Calculated properties

Q: What does SevenNet-0 (machine-learned potential) give for Mo2Cr3 (I4/mmm)?
A: The formation energy from the elements is 0.0 eV/atom.

Task: estimate the r2SCAN result for TiBi (No. 198).
Answer: formation energy from the elements -0.2 eV/atom

Task: estimate the HSE06 result for zeta-FeZn13.
Answer: formation energy from the elements 0.1 eV/atom

Q: What does r2SCAN give for RbTlHg2Sb2 (No. 164)?
A: The formation energy from the elements is -0.2 eV/atom.

Q: What does PBEsol give for SrCrF6 (No. 166)?
A: The formation energy from the elements is -3.0 eV/atom.

Q: What does PBEsol give for CsBH2F2 (No. 115) (Pmm2-ordered, unlike-pair fraction 67%)?
A: The formation energy from the elements is -1.7 eV/atom.

Q: What does BEEF-vdW give for Pt6Cu3AlIn2 (No. 12) (remark: doubtful: it includes the strain energy of another functional's geometry)?
A: The formation energy from the elements is -0.4 eV/atom.

Q: What does r2SCAN give for SrScIr2Ga2 (P-3m1)?
A: The formation energy from the elements is -0.8 eV/atom.

Q: What does PET-MAD-S 1.6 (machine-learned potential) give for Sb3Ga3P2As4 (No. 156) (remark: doubtful: it relaxed to a cell whose proportions differ from the given one's by over 8%)?
A: The formation energy from the elements is 0.0 eV/atom.

Q: What does RPA@r2SCAN give for CH2P4 (No. 1) (remark: doubtful: it includes the strain energy of another functional's geometry)?
A: The formation energy from the elements is 0.3 eV/atom.

Q: What does r2SCAN+rVV10 give for RuPt4Ni3 (I4/mmm)?
A: The formation energy from the elements is 0.0 eV/atom.

Q: What does PBEsol give for Ti4Ru (No. 166)?
A: The formation energy from the elements is -0.3 eV/atom.

Q: What does r2SCAN give for SrMg4Ge3 (No. 123)?
A: The formation energy from the elements is -0.5 eV/atom.

Task: estimate the RPA@r2SCAN result for NbNi4Al (No. 216).
Answer: formation energy from the elements -0.3 eV/atom

Q: What does PET-OMat-S (machine-learned potential) give for Cr2Co3Sn2 (No. 160)?
A: The formation energy from the elements is 0.1 eV/atom.

Task: estimate the LDA result for Li7Pt2 (P-31m) (remark: doubtful: it includes the strain energy of another functional's geometry).
Answer: formation energy from the elements -0.3 eV/atom